Crystal, System, Functional, Remark, Result
a-SiO₂ with a surface OH coverage of 4.1 per nm², "reaction O-[C3H9Si]* + MoO2Cl2 → O-MoOCl2(O[C3H9Si])* at a full inhibitor layer of hexamethyldisilazane (bound by SiMe3(NHSiMe3) + H* → SiC3H9* + SiC3H11N; 2.8 per nm²), 1.45 nm² cell, gas at 10 Pa", transition-state theory on HSE06-D3(BJ)//r²SCAN+rVV10, "not checked against measurements; one patch of a glass that a learned potential made; the product can fall back, so it assumes a further step that takes 1 s; the slab has a lower form; with estimated vibrations", "log10 of the net rate per site in s⁻¹, ignoring competing reactions (250 °C) -11.7; log10 of the net rate per site in s⁻¹, ignoring competing reactions (400 °C) -11.1; log10 of the net rate per site in s⁻¹, ignoring competing reactions (550 °C) -11.6"
bare Pt(111) slab, "reaction Mo(NMe2)4 → Mo(NMe2)3* + NMe2* (Mo(NMe2)4 = tetrakis(dimethylamido)molybdenum), 1.07 nm² cell, gas at 10 Pa", transition-state theory on rev-vdW-DF2//r²SCAN+rVV10, "this method missed its lab check on sticking probabilities; a higher saddle may lie on the way; crowded by its periodic images; its electronic state is in doubt; other bonds change too; the product can fall back, so it assumes a further step that takes 1 s", "log10 of the net rate per site in s⁻¹, ignoring competing reactions (150 °C) 0.3; log10 of the net rate per site in s⁻¹, ignoring competing reactions (250 °C) 0.6; log10 of the net rate per site in s⁻¹, ignoring competing reactions (350 °C) 0.8; log10 of the net rate per site in s⁻¹, ignoring competing reactions (450 °C) 0.9"
clean (100) surface of TiN, "reaction W(CO)6 → W(CO)5* + CO*, 1.16 nm² cell, gas at 10 Pa", transition-state theory on optB88-vdW//r²SCAN+rVV10, "r2SCAN+rVV10 missed its lab check on sticking probabilities; the product can fall back, so it assumes a further step that takes 1 s", "log10 of the net rate per site in s⁻¹, ignoring competing reactions (150 °C) 1.0; log10 of the net rate per site in s⁻¹, ignoring competing reactions (250 °C) -1.6; log10 of the net rate per site in s⁻¹, ignoring competing reactions (350 °C) -3.7; log10 of the net rate per site in s⁻¹, ignoring competing reactions (450 °C) -5.2"
amorphous HfO2 with 6.7 OH per nm², "reaction O-H* + Hf(OtBu)4 → O-Hf(OtBu)3* + tBuOH (Hf(OtBu)4 = tetrakis(tert-butoxo)hafnium) at a full inhibitor layer of trimethoxy(propyl)silane (bound by Si(nPr)(OMe)3 + H* → SiC5H13O2* + CH4O; 2.5 per nm²), 1.19 nm² cell, gas at 10 Pa", transition-state theory on r²SCAN+rVV10, "not checked against measurements; crowded by its periodic images; from a constrained structure, not a true saddle; one patch of a glass that a learned potential made; the final products' energy is unknown; with estimated vibrations", "log10 of the net rate per site in s⁻¹, ignoring competing reactions (150 °C) -48.3; log10 of the net rate per site in s⁻¹, ignoring competing reactions (250 °C) -40.7; log10 of the net rate per site in s⁻¹, ignoring competing reactions (350 °C) -35.5"
amorphous Al2O3 with 7.2 OH per nm², "reaction O-H* + HfCl4 → O-HfCl3* + HCl at a full inhibitor layer of ethanol (bound by EtOH + OH* → C2H5O* + H2O; 5.4 per nm²), 1.11 nm² cell, gas at 10 Pa", transition-state theory on r²SCAN+rVV10, not checked against measurements; one patch of a glass that a learned potential made; the slab has a lower form; with estimated vibrations, "log10 of the net rate per site in s⁻¹, ignoring competing reactions (150 °C) -1.0; log10 of the net rate per site in s⁻¹, ignoring competing reactions (250 °C) -0.8; log10 of the net rate per site in s⁻¹, ignoring competing reactions (350 °C) -0.7"
bare Cu(111) slab, "reaction C2H5O* + H2O → EtOH + OH* at a full inhibitor layer of ethanol (bound by EtOH → C2H5O* + ½ H2; 4.7 per nm²), 1.48 nm² cell, gas at 10 Pa", transition-state theory on optB88-vdW//r²SCAN+rVV10, r2SCAN+rVV10 missed its lab check on layers' densities and losses; includes a rearrangement of the surface, "log10 of the net rate per site in s⁻¹, ignoring competing reactions (150 °C) 0.5; log10 of the net rate per site in s⁻¹, ignoring competing reactions (250 °C) 1.5; log10 of the net rate per site in s⁻¹, ignoring competing reactions (350 °C) 2.1; log10 of the net rate per site in s⁻¹, ignoring competing reactions (450 °C) 2.3"
bare W(110) slab, "reaction Hf(MeCp)2Me(OMe) → Hf(MeCp)2(OMe)* + Me* (Hf(MeCp)2Me(OMe) = methoxo(methyl)bis(methylcyclopentadienyl)hafnium) at a full inhibitor layer of trimethoxy(propyl)silane (bound by Si(nPr)(OMe)3 → SiC5H13O2* + CH2O* + ½ H2; 2.0 per nm²), 1.48 nm² cell, gas at 10 Pa", transition-state theory on r²SCAN+rVV10, "not checked against measurements; a product has no bond to the surface, and might desorb; an unconfirmed saddle; the inhibitors move aside, over an unknown barrier; the product can fall back, so it assumes a further step that takes 1 s; with estimated vibrations", "log10 of the net rate per site in s⁻¹, ignoring competing reactions (150 °C) -15.5; log10 of the net rate per site in s⁻¹, ignoring competing reactions (250 °C) -13.5; log10 of the net rate per site in s⁻¹, ignoring competing reactions (350 °C) -13.0"
bare Ru(0001) slab, "reaction [C6H17N2Si]* + Hf(OtBu)4 → OtBu* + [C6H17N2Si]Hf(OtBu)3* (Hf(OtBu)4 = tetrakis(tert-butoxo)hafnium) at a full inhibitor layer of bis(dimethylamino)dimethylsilane (bound by SiMe2(NMe2)2 → SiC6H17N2* + ½ H2; 1.9 per nm²), 1.57 nm² cell, gas at 10 Pa", transition-state theory on r²SCAN+rVV10, "not checked against measurements; a structure isn't fully relaxed; from a constrained structure, not a true saddle; the final products' energy is unknown; with estimated vibrations", "log10 of the net rate per site in s⁻¹, ignoring competing reactions (150 °C) -41.6; log10 of the net rate per site in s⁻¹, ignoring competing reactions (250 °C) -34.7; log10 of the net rate per site in s⁻¹, ignoring competing reactions (350 °C) -30.0"
amorphous MoO3 with 4.1 OH per nm² (a model of molybdenum's native oxide), "reaction O-H* + Hf(NMe2)4 → O-Hf(NMe2)3* + HNMe2 (Hf(NMe2)4 = tetrakis(dimethylamido)hafnium) at a full inhibitor layer of (dimethylamino)trimethylsilane (bound by SiMe3(NMe2) + H* → SiC3H9* + C2H7N; 2.7 per nm²), less one molecule per cell,, 1.46 nm² cell, gas at 10 Pa", transition-state theory on rev-vdW-DF2//r²SCAN+rVV10, "not checked against measurements; from a constrained structure, not a true saddle; its electronic state is in doubt; one patch of a glass that a learned potential made; the true top may be higher; with estimated vibrations", "log10 of the net rate per site in s⁻¹, ignoring competing reactions (150 °C) -0.1; log10 of the net rate per site in s⁻¹, ignoring competing reactions (250 °C) -0.8; log10 of the net rate per site in s⁻¹, ignoring competing reactions (350 °C) -1.2"
a-TiO₂ with a surface OH coverage of 4.1 per nm², "reaction O-H* + MoCl5 → O-MoCl4* + HCl at a full inhibitor layer of butylphosphonic acid (bound by BuPO3H2 + OH* → PC4H10O3* + H2O; 3.4 per nm²), 1.46 nm² cell, gas at 10 Pa", transition-state theory on r²SCAN+rVV10, "not checked against measurements; from a constrained structure, not a true saddle; one patch of a glass that a learned potential made; the final products' energy is unknown; with estimated vibrations", "log10 of the net rate per site in s⁻¹, ignoring competing reactions (250 °C) -21.5; log10 of the net rate per site in s⁻¹, ignoring competing reactions (400 °C) -17.0; log10 of the net rate per site in s⁻¹, ignoring competing reactions (550 °C) -14.2"
bare Mo(110) slab, "reaction [CH3O3S]* + Mo(CO)6 → [CH3O3S]Mo(CO)5* + CO at a full inhibitor layer of methanesulfonic acid (bound by MeSO3H → CH3SO3* + ½ H2; 5.9 per nm²), 1.54 nm² cell, gas at 10 Pa", transition-state theory on optB88-vdW//r²SCAN+rVV10, not checked against measurements; with estimated vibrations, "log10 of the net rate per site in s⁻¹, ignoring competing reactions (150 °C) -12.2; log10 of the net rate per site in s⁻¹, ignoring competing reactions (250 °C) -10.5; log10 of the net rate per site in s⁻¹, ignoring competing reactions (350 °C) -9.4"
amorphous Si₃N₄ surface with 4.3 NH₂ nm⁻² and 4.3 NH nm⁻², "reaction N-H* + Hf(OtBu)4 → N-Hf(OtBu)3* + tBuOH (Hf(OtBu)4 = tetrakis(tert-butoxo)hafnium) at a full inhibitor layer of acetic acid (bound by AcOH + NH2* → C2H3O2* + NH3; 4.3 per nm²), 1.16 nm² cell, gas at 10 Pa", transition-state theory on r²SCAN+rVV10, "not checked against measurements; crowded by its periodic images; from a constrained structure, not a true saddle; its edge-sharing tetrahedra may be unusually reactive; one patch of a glass that a learned potential made; the slab has a lower form; with estimated vibrations", "log10 of the net rate per site in s⁻¹, ignoring competing reactions (150 °C) -25.3; log10 of the net rate per site in s⁻¹, ignoring competing reactions (250 °C) -21.8; log10 of the net rate per site in s⁻¹, ignoring competing reactions (350 °C) -19.4"
"amorphous Si2N2O with 1.7 NH2, 3.4 OH and 3.4 NH per nm²", "reaction O-H* + Si2H6 → O-SiH3* + SiH4, 1.18 nm² cell, gas at 10 Pa", transition-state theory on ωB97M-V//r²SCAN+rVV10, r2SCAN+rVV10 missed its lab check on sticking probabilities; its edge-sharing tetrahedra may be unusually reactive; one patch of a glass that a learned potential made; the slab has a lower form; with estimated vibrations, "log10 of the net rate per site in s⁻¹, ignoring competing reactions (150 °C) -14.7; log10 of the net rate per site in s⁻¹, ignoring competing reactions (250 °C) -11.9; log10 of the net rate per site in s⁻¹, ignoring competing reactions (350 °C) -9.9; log10 of the net rate per site in s⁻¹, ignoring competing reactions (450 °C) -8.5"
bare Co(0001), "reaction MoCl5 → MoCl4* + Cl* at a full inhibitor layer of acetylacetone (enol) (bound by Hacac → C5H7O2* + ½ H2; 2.7 per nm²), 1.47 nm² cell, gas at 10 Pa", transition-state theory on optB88-vdW//r²SCAN+rVV10, "not checked against measurements; a product has no bond to the surface, and might desorb; each molecule is taken to wait as the bound ion; from a constrained structure, not a true saddle; the adsorbed precursor is ionized, so this holds only at about one per cell; the product can fall back, so it assumes a further step that takes 1 s; the top may be a constrained point on the way into the layer; with estimated vibrations", "log10 of the net rate per site in s⁻¹, ignoring competing reactions (250 °C) -4.8; log10 of the net rate per site in s⁻¹, ignoring competing reactions (400 °C) -5.1; log10 of the net rate per site in s⁻¹, ignoring competing reactions (550 °C) -6.7"
"wurtzite-structure (B4) CoO(0001) with 5.7 bridging OH per nm², standing in for the native oxide of cobalt", "reaction O-H* + MoO2Cl2 → O-MoO2Cl* + HCl at a full inhibitor layer of acetic acid (bound by AcOH + OH* → C2H3O2* + H2O; 5.7 per nm²), less one molecule per cell,, 1.40 nm² cell, gas at 10 Pa", transition-state theory on optB88-vdW//r²SCAN+rVV10, not checked against measurements; a higher saddle may lie on the way; this method nearly closes the oxide's gap; with estimated vibrations, "log10 of the net rate per site in s⁻¹, ignoring competing reactions (250 °C) 4.2; log10 of the net rate per site in s⁻¹, ignoring competing reactions (400 °C) 4.2; log10 of the net rate per site in s⁻¹, ignoring competing reactions (550 °C) 4.1"
amorphous Ta2O5 with 4.7 OH per nm², "reaction RuCpEt(CO)2 → Ru(C5H5)Et(CO)* + CO (RuCpEt(CO)2 = dicarbonyl(cyclopentadienyl)(ethyl)ruthenium), 1.27 nm² cell, gas at 10 Pa", transition-state theory on HSE06-D3(BJ)//r²SCAN+rVV10, r2SCAN+rVV10 missed its lab check on sticking probabilities; one patch of a glass that a learned potential made; the saddle may be that of another motion; the slab has a lower form; with estimated vibrations, "log10 of the net rate per site in s⁻¹, ignoring competing reactions (150 °C) -12.9; log10 of the net rate per site in s⁻¹, ignoring competing reactions (250 °C) -10.3; log10 of the net rate per site in s⁻¹, ignoring competing reactions (350 °C) -8.9; log10 of the net rate per site in s⁻¹, ignoring competing reactions (450 °C) -7.9"